DFT results

crystal & symmetry & system & method & result & lab value \\
\hline
Sr$_{3}$Mg$_{2}$P$_{4}$ & C2/m, monoclinic & +2% biaxial strain in the (100) plane, other dimensions held & hybrid DFT (HSE06) & theoretical min. direct gap 0.588 eV & - \\
LiNCO & Pm, monoclinic & - & GW (G₀W₀@HSE06) & theoretical min. direct gap 7.883 eV; median optical excitation energy 10.63 eV & - \\
PbSn$_{2}$Se$_{3}$ & P$\bar{3}$m1, trigonal & - & vdW-DF2 & theoretical min. direct gap 0.425 eV & - \\
Cd$_{3}$HgTe$_{4}$ & Fmm2, orthorhombic & +0.75% uniaxial strain along [110] & hybrid DFT (HSE06) & theoretical min. direct gap 1.060 eV; m$_{h}$* (harmonic average over directions) 0.176 m_e & Cd0.75Hg0.25Te (alloy, F-43m): optical gap = 1.15 eV (film, electrodeposited as x = 0.72, annealed at 300 C with Hg loss, optical absorption) \\
BaCa4Te3Se2 & Cm & - & DFT (PBEsol) & theoretical min. direct gap 1.880 eV & - \\
PbGe$_{2}$SeTe$_{2}$ & I4/mmm, tetragonal & - & hybrid DFT (HSE06) & theoretical min. direct gap 0.842 eV & - \\
NaCdCO3F & P-6m2 & - & HSE06@PBE & theoretical min. direct gap 4.016 eV & - \\
Mg$_{2}$Hg$_{2}$Se$_{3}$Te & R3m, rhombohedral & - & hybrid DFT (HSE06) & theoretical min. direct gap 0.391 eV & - \\